First-principles data

[a collision-limit estimate on PBE0-D3(BJ)] gas-phase reaction Ta(NEt)(OH)3 → Ta(NEt)(OH)2 + OH (remark: not checked against measurements): maximum possible log10 k∞ at 200 °C, k∞ in s⁻¹ = -37.5, maximum possible log10 k∞ at 300 °C, k∞ in s⁻¹ = -27.7, maximum possible log10 k∞ at 400 °C, k∞ in s⁻¹ = -20.9
[ωB97M-V//ωB97X-D3(BJ)] gaseous InMeEt, name: ethyl(methyl)indium: ΔE_relax (cation, neutral geometry → cation geometry) = -1.02 eV, ΔE_relax (anion, neutral geometry → anion geometry) = -0.38 eV
[r²SCAN+rVV10] Pca2₁ HfO2, +1% biaxially strained (001) film, homogeneous polarization reversal along the T-phase path: volume per cation at the transition state = 33.68 Å³, calculated bandgap energy (at the transition state) = 5.3 eV
[ωB97M-V without VV10//ωB97X-D3(BJ)] gaseous AlMe2(SiCl3), name: dimethyl(trichlorosilyl)aluminium (remark: not checked against measurements): static isotropic electronic polarizability α_iso = 18.0 Å³
[B2GP-PLYP-D3(BJ)//ωB97X-D3(BJ)] electron-impact ion-pair formation of Ca⁺ and Cl⁻ from gas-phase CaCl (remark: not checked against measurements): thermodynamic threshold (T = 0 K) = 6.63 eV
[r²SCAN on r²SCAN+rVV10 geometries] bare Si(100) in the p(2×2) buckled-dimer reconstruction, Si atom (in ClH2Si; bonded to 2 H and Cl, and to Si of the surface) of reacted SiH2Cl2 (split into ClH2Si (on Si) and Cl (on Si)), adsorption density 0.85 nm⁻² (remark: other products may be lower): ground-state q_Bader(Si) = 1.92 e, Bader charge on Si in the core-hole state, including the charge of the hole = 0.98 e, adsorbate's uptake of Bader electrons in response to core ionisation (overstates the charge transfer) = 0.79
[ωB97M-V//PBE0-D3(BJ)] gaseous NbI3: spin-state splitting E_BS-singlet − E_triplet = 23.2 kJ/mol
[HSE06+rVV10 on r²SCAN+rVV10 geometries] single Na atom on freestanding monolayer 1H-WSe2 with a V_W defect (remark: not checked against measurements; leaving the opening costs more): activation energy for penetration of the sheet from its lowest-energy site = 1.15 eV
[detailed balance with unit sticking on optB88-vdW//rev-vdW-DF2] NO on Al/Rh-terminated RhAl(110) (remark: the same calculation in rev-vdW-DF2 missed its lab check on binding energies): log10(k_d/s⁻¹) for desorption at 200 °C = -0.6, log10(k_d/s⁻¹) for desorption at 300 °C = 2.3, log10(k_d/s⁻¹) for desorption at 400 °C = 4.3
[RPBE//rev-vdW-DF2] CH3NHCHCH2 on the (0001) surface of ruthenium (remark: the same calculation in rev-vdW-DF2 missed its lab check on binding energies): free energy of adsorption with harmonic vibrational contributions at 200 °C and 10 Pa = 0.68 eV, free energy of adsorption with harmonic vibrational contributions at 300 °C and 10 Pa = 0.97 eV, free energy of adsorption with harmonic vibrational contributions at 400 °C and 10 Pa = 1.26 eV
[r2SCAN meta-GGA] GaN in P6_3mc, No. 186, interstitial H at the core of the pure screw threading dislocation with b = [0001], b = [0001], line direction [0001], lowest-energy core found, one defect every 10.4 Å along the line: nearest-neighbour distance of H in the bulk, charge state +1 = 1.01 angstrom, Löwdin charge of H in the bulk, charge state +1 = 0.24 e
[r²SCAN-D4//ωB97X-D3(BJ)] gas-phase dissociative ionization e⁻ + InH2(NMe3) → InH2⁺ + NMe3 + 2 e⁻ (remark: not checked against measurements): thermodynamic threshold (T = 0 K) = 7.59 eV
[r²SCAN+rVV10] normal Si-O bond near the interface of a-La2O3 on a-SiO2, 2.7 Å into the amorphous SiO2 from interface 1, total charge 0, reaction: Si-O + a free H atom → Si• + H-O (remark: one path at one site in one model; an end point may not be fully relaxed; may include a change elsewhere in the stack; more than one step, with one saddle converged; not checked against measurements): energy of the transition state relative to the neutral site alone and a free H atom = 0.11 eV
[r²SCAN+rVV10 with PBEsol's Born charges and ε∞] anatase TiO2 with 1 In for Ti and 1 interstitial H in 8 formula units, lowest arrangement found, stress-free, space group Cm, the ideal anatase cell's axes a ≤ b, single domain at 0 K and fixed strain (remark: this method missed its lab check): average total (electronic + ionic) dielectric constant = 54.3, ε_a(0) = 75.7, b-axis static k value = 61.7, c-axis static κ = 25.4
[transition-state theory on optB88-vdW//r²SCAN+rVV10] clean Pt(111) surface, tetrakis(dimethylamido)hafnium adsorbed on a full inhibitor layer of 3-hexyne (bound by hexyne → C6H9* + ½ H2; 3.0 per nm²), less one molecule per cell,, A = 1.67 nm², P = 10 Pa (remark: not checked against measurements; with estimated vibrations): log10 of the equilibrium fractional coverage by the intact molecule at 250 °C, ignoring reactions = -4.2
[PBEsol on r²SCAN geometries] BN in F-43m, No. 216, CTB on (111), rotation twin, electron density of 10×10²⁰ /cm³ in the conduction band (remark: not checked against measurements): fault energy per unit area = 121 mJ/m²
[RPBE//rev-vdW-DF2] fragmentation of adsorbed SiFN(CH3)2 into N(CH3)2 and SiF adspecies on Si-terminated NiSi2(111): intrinsic activation energy of the surface step, from the adsorbed reactant = 0.37 eV
[TASK] •C≡Si3 defect near the interface of SiO2 on polar-face 4H-SiC in model 3, at a depth of 1.0 Å in 4H-SiC, measured from interface 2 between its C face (000-1) and SiO2 (remark: one site in one model; shallow levels aren't counted): thermodynamically stable charge state with E_F at the 4H-SiC valence band maximum = 0.00 e, stable charge q for a Fermi energy at the 4H-SiC conduction-band edge = -1 e
[r²SCAN-D4//ωB97X-D3(BJ)] gas-phase dissociation Si(OH)(OEt)3 → Si(OH)(OEt)2 + OEt (remark: not checked against measurements; a structure keeps a stray imaginary mode): bond cleavage energy at 0 K = 4.94 eV
[HSE06 on r²SCAN geometries] amorphous In-Ga-Zn oxide (In:Ga:Zn = 3:1:1), O atom (bonded to 3 In and 1 Zn; 3.63 Å from the defect) at interstitial H (charge -1; as a hydroxyl; nearest metals In at 2.5 Å, Zn at 2.7 Å, In at 2.7 Å, In at 2.8 Å and Zn at 3.1 Å) (remark: such values missed their lab check; a learned potential made the glass; it may ionize in a larger cell; metals trap two of the electrons, and in HSE06 such forms are almost never as stable as charge +1): ¹⁷O C_Q = 1.94 MHz
[B2GP-PLYP-D3(BJ)//ωB97X-D3(BJ)] gaseous Zn(allyl)Cl, name: (allyl)chlorozinc (remark: not checked against measurements): IE_v = 9.08 eV, adiabatic ionization potential = 8.57 eV, EA_adiab = 0.45 eV, vertical detachment energy (VDE) of the anion = 1.47 eV
[r²SCAN+rVV10] yttrium- and scandium-doped Pca2_1 ZrO2 with the two dopants on 6.25% and 6.25% of the cation sites respectively and 3.12% of the O sites vacant for charge compensation, fully relaxed at zero stress, one Zr28Y2Sc2O62 special quasirandom structure, uniform switching path that exchanges the polar and spacer layers (remark: a more distorted form of the stress-free polar phase is lower): average relative displacement of anions and cations on polarization reversal = 0.460 angstrom, path-averaged effective charge of an anion = -1.99 e
[r²SCAN with HSE06 band edges] InN, Mo interstitial, using elemental reference phases for the atomic chemical potentials (remark: an unsure finite-size correction; a lower state may be missing; not checked against measurements): formation energy (E_F = E_g/2) = 1.26 eV, lowest-formation-energy charge state at midgap = 5 e
[r²SCAN + Boltzmann transport] delta-Ni3Sb, axes labelled so that a is shorter than b (remark: this method missed its lab check): a-axis phonon-limited resistivity at 295 K = 8.84 uOhm cm, electron-phonon resistivity at 295 K along [010] = 15.0 uOhm cm, ρ_ph along the c axis at 295 K = 11.6 uOhm cm, orientationally averaged phonon-limited resistivity at 295 K = 11.3 uOhm cm